| crystal | functional | result |
|---|---|---|
| P-3m1 ThCu2P2(0001) on Pnma LaAsTe(100) | r2SCAN+rVV10 | work of separation 0.817 J/m²; shortest distance across 2.72 Å; interface dipole 1.76 eV |
| Pm-3m ScPt3(111) on P63/mmc Ru(0001) | r2SCAN+rVV10 | work of separation 4.87 J/m²; shortest distance across 2.76 Å; contact potential -0.170 eV |